Computed values

compound	space group	case	method	remark	result
α-quartz SiO2	-	native silicon interstitial, net spin 0 μB at charge +4 and 1 μB at charge +3, in a metastable form at charge +4	DD-r2SCAN	one charge is never the lowest (negative U); an unsure charge correction; one vibration describes it poorly; such barriers missed their lab check, and real ones can be far lower	Eb,p (classical, CC diagram, q = +3 before capture) 0.03 eV; Marcus barrier for hole capture in charge state +3 0.01 eV
tausonite (TiSrO3)	-	tin atom occupying a strontium lattice site	HSE06	-	Sn–O nearest-neighbour bond length for charge +2 2.14 Å; Sn off-site displacement, q = +2 0.57 Å; Sn–O nearest-neighbour bond length for charge 0 2.23 Å; Sn off-site displacement, q = 0 0.45 Å
SiF2/Ru(0001) adsorption system	-	-	rev-vdW-DF2	this method missed its lab check	E_ads (negative if bound) -2.76 eV; formation energy relative to HF(g), SiH4(g) and H2(g) -3.85 eV
(100)-oriented TiO2/ZrO2 superlattice in the rutile structure	-	3 and 1 cation planes in turn, stress-free, space group P2, the ideal rutile cell's axes, single domain at 0 K and fixed strain	LDA	the same calculation in r2SCAN+rVV10 missed its lab check; the cell is polar, so this may be a frozen ferroelectric's response; undoped rutile TiO2 comes out much too soft	dielectric constant perpendicular to the layers from a finite difference between ±1 MV/cm 77.7; field-induced out-of-plane polarization at 1 MV/cm 6.79 μC cm⁻²; Wst (1 MV/cm, E ⊥ layers) 3.44 J/cm³
fluorinated (-111)-oriented slab of monoclinic HfO2 with 18.3 × 10¹⁴ fluorine atoms per cm²	-	ligand transfer F* + TiCl4 → Cl* + TiFCl3, which hands Cl to a top Hf atom (originally bonded to 5 F and 3 O), 1.31 nm² cell	HSE06-D3(BJ)//r2SCAN+rVV10	r2SCAN+rVV10 missed its lab check on barriers; a higher saddle may lie on the way; the saddle may be that of another motion; the starting site has a lower form; the surface is metastable, as it has a lower form	intrinsic activation energy (relative to the adsorbed reactant) 0.43 eV; ΔETS (relative to the separated reactants) -0.39 eV; Ea,rev (from the adsorbed products) 0.08 eV
amorphous Ga-Zn oxide (Ga:Zn = 1:1)	-	O atom (neighbours Ga at 1.84 Å (which has 3 O), Ga at 1.87 Å (4 O), Zn at 1.94 Å (3 O); 2.91 Å from the defect) at an O vacancy (charge +1; the missing O was bonded to 2 Ga and 2 Zn; nearest metals Ga at 1.9 Å, Zn at 1.9 Å, Zn at 2.5 Å, Zn at 3.0 Å and Ga at 3.1 Å)	LAK on r2SCAN geometries	not checked against measurements; a learned potential made the glass; this form is never the stable one in HSE06	contact hyperfine parameter for O-17 -91.0 MHz; ¹⁷O HFC tensor principal value of least magnitude -83.0 MHz; intermediate-magnitude principal value of the ¹⁷O hyperfine tensor -83.0 MHz; principal ¹⁷O hyperfine coupling constant of largest magnitude -106 MHz
amorphous mixed oxide of indium, gallium and zinc in the atomic proportions 4:2:3	-	O atom (bonded to 2 In, 1 Ga and 1 Zn; to 1 In, 1 Ga and 1 Zn without the defect; 2.44 Å from the defect) at interstitial H (charge -1; as H on metal; nearest metals In at 1.9 Å, Ga at 2.0 Å, Ga at 2.1 Å, Ga at 2.8 Å and Zn at 3.4 Å)	LAK on r2SCAN geometries	such values missed their lab check; a learned potential made the glass; usually not the lowest form at this charge	NQCC C_Q for ¹⁷O 2.18 MHz
the aqueous cleavage of the Si-N bond of Si(NHSiH3)F2-NHSiH3 (a cluster model of silicon nitride) by water	-	3 further explicit waters, in pure water, associative path	ωB97M-V/SMD//B3LYP-D4	this method missed its lab check	Gibbs free energy of the reactant complex relative to the separated reactants at 25 °C 17.9 kJ/mol; relative Gibbs energy of TS1 (Si-O formation, 25 °C, separated reactants taken as zero) 33.2 kJ/mol; Gibbs free energy at 25 °C of adduct intermediate Int1 referenced to the infinitely separated reactants 19.8 kJ/mol; Gibbs free energy of the second intermediate (adduct) relative to the separated reactants at 25 °C 33.3 kJ/mol; ΔG(INT3, adduct) vs. separated reactants at 25 °C -1.7 kJ/mol; Gibbs free energy change at 25 °C on going from the separated reactants to transition state 4 (breaking of the Si-N bond) 6.7 kJ/mol
Ir(cyclo[C(CH2)CHCHCHCH])(cod) adsorbed on Ir(211)	-	cod: 1,5-cyclooctadiene	rev-vdW-DF2	this method missed its lab check	E_form (ref. Ir(s), CH4(g), H2(g)) 10.18 eV
gaseous Zr(MeCp)2	-	name: bis(methylcyclopentadienyl)zirconium	ωB97X-D3(BJ)	-	smallest zirconium–carbon internuclear separation (central atom to ligand) 2.427 Å; longest Zr–C distance from the central atom to a ligand 2.480 Å; MeCp-Zr-MeCp angle 148 degrees
amorphous mixed oxide of indium, gallium and zinc in the atomic proportions 1:2:1	-	O atom (bonded to 1 Ga and 3 Zn; 3.49 Å from the defect) at interstitial H (charge -1; as a hydroxyl; nearest metals Ga at 2.5 Å, Ga at 2.6 Å, Ga at 2.6 Å, Ga at 2.6 Å and In at 2.6 Å)	r2SCAN	such values missed their lab check; a learned potential made the glass; metals trap two of the electrons, and in HSE06 such forms are almost never as stable as charge +1	NQCC C_Q for ¹⁷O 2.11 MHz; EFG asymmetry parameter η 0.79
the reaction NbH3Cp2(g) + 2 Si2H6(g) → NbSi2(s) + 2 cyclo[CH(SiH3)CHCHCHCH](g) + 9/2 H2(g)	-	-	optB88-vdW//rev-vdW-DF2	this method missed its lab check, putting depositions too far uphill	reaction energy from total electronic energies -0.72 eV; reaction Gibbs energy at 200 °C with all gaseous species at partial pressures of 1 bar -2.79 eV; reaction Gibbs energy at 300 °C with all gaseous species at partial pressures of 1 bar -3.19 eV; reaction Gibbs energy at 400 °C with all gaseous species at partial pressures of 1 bar -3.59 eV
thermal ALD recipe for Rh on Rh(111) (Rh(acac)3 dose, purge, O2 dose, purge)	-	doses: 10 Pa for 2 s then 100 Pa for 10 s, with 5 s purges, acac: acetylacetonate	a mean-field microkinetic model on optB88-vdW//rev-vdW-DF2 (worse than guessing on published processes)	this model missed its lab check; the model has no sink for the precursor's carbon, so any that stays limits growth; no growth of Rh, with solid RhO2 favoured; that may be false, as this functional puts deposition too far uphill	net Rh deposition per ALD cycle at 100 °C 0.00 atoms/nm²
elementary step SiHF3* + * → SiF3* + H* on tetragonal MoSi2(112) with Si termination	-	-	RPBE//rev-vdW-DF2	-	intrinsic activation energy of the surface step, from the adsorbed reactant 0.82 eV; Ea,app (from the gas-phase reactant) 0.91 eV
polar orthorhombic (Pca21) ZrO2 with Sr on 3.12% of the cation sites and compensating vacancies on 1.56% of the O sites	-	(111) film at +3% biaxial strain, one quasi-random Zr31SrO63 cell, lowest unconstrained path found for polarization reversal in 32 formula units	LDA	not checked against measurements	energy barrier to polarisation reversal, ΔEb 11.6 meV per formula unit
gas-phase dissociative electron attachment e⁻ + MoCl(OEt) → Mo(OEt)⁻ + Cl	-	-	B2GP-PLYP-D3(BJ)//ωB97X-D3(BJ)	not checked against measurements	minimum energy thermochemically required for the reaction at 0 K 3.76 eV
tetragonal Al3 V1	I4/mmm, tetragonal	off-center substitutional Cl at the Al site, Al(4d) site in the D0_22 phase	PBEsol	not checked against measurements; it's magnetic in only some functionals	ΔEf relative to the most stable Cl site (Al-rich limit set by E_f = 0 for a native defect) 2.38 eV; ΔEf relative to the most stable Cl site (V-rich limit set by E_f = 0 for a native defect) 0.09 eV; ΔEf relative to the most stable Cl site (midpoint chemical potentials) 0.88 eV
the gas-phase ion-pair formation e⁻ + CH2I2 → CH2I⁺ + I⁻ + e⁻	-	-	B2GP-PLYP-D3(BJ)//ωB97X-D3(BJ)	not checked against measurements	minimum energy thermochemically required for the reaction at 0 K 7.51 eV
amorphous Ga-Zn oxide (Ga:Zn = 5:1)	-	Ga atom (neighbours O at 1.84, 1.86, 1.88 and 1.88 Å; nearest metal Ga at 3.08 Å; 4.24 Å from the defect) at an O vacancy (charge +1; the missing O was bonded to 3 Ga and 1 Zn; nearest metals Ga at 1.7 Å, Ga at 2.1 Å, Ga at 2.1 Å, Zn at 2.7 Å and Ga at 3.5 Å)	HSE06 on r2SCAN geometries	not checked against measurements; a learned potential made the glass; this method's Ga and In couplings were 30 to 70% too small in two measured radicals; the isotropic part lacks core polarization; this form is never the stable one in HSE06	⁶⁹Ga Fermi-contact hyperfine constant 63.9 MHz; smallest-magnitude principal component of the ⁶⁹Ga HFC tensor 60.9 MHz; intermediate-magnitude ⁶⁹Ga A-tensor principal component 61.1 MHz; principal ⁶⁹Ga HFCC (largest in magnitude) 69.6 MHz
GaAs(001)-β2(2×4), clean	-	reaction H2S(g) → SH* + H* (dissociative adsorption; SH goes to the Ga atom and H to the As atom) at a threefold atom at the trench's edge and the dimer atom that it bears (bare Ga and bare As), 2.55 nm² cell	HSE06-D3(BJ)//r2SCAN+rVV10	not checked against measurements	E_ads before reaction (negative = bound) -0.89 eV; reaction energy with the separated reactants as the zero of energy, to the product -1.19 eV
initially bare bixbyite Y2O3(111) surface at an adsorbed HF coverage of 1.5 nm⁻²	-	reaction HF(g) → HF(surface, split or whole), 1.94 nm² cell	rev-vdW-DF2//r2SCAN+rVV10	not checked against measurements	mean ΔE_rxn from zero up to this coverage -2.74 eV; incremental reaction energy, averaged from 0.5 per nm² up to this coverage -2.69 eV
beta-Ga2O3 (-203) twin GB	-	-	r2SCAN	not checked against measurements; may depend on the cell's size	work of separation W_sep to relaxed, clean crystal surfaces 1.92 J m⁻²
interstitial H near the interface of SiO2 on the polar faces of GaN	-	4.8 Å into the GaN from interface 2, the N face, (000-1), of GaN against SiO2, bonded to 1 N at charge +1, bonded to 3 Ga at charge -1	r2SCAN	one site in one model; shallow levels aren't counted	stable charge state at the VBM of GaN 1 e; stable charge state at the CBM of GaN -1 e
gaseous Rh(OH2)	-	name: aquarhodium	ωB97M-V//ωB97X-D3(BJ)	not checked against measurements; a ground state's spin is unsure	adiabatic electron affinity (anion is a weakly bound complex of fragments) 0.85 eV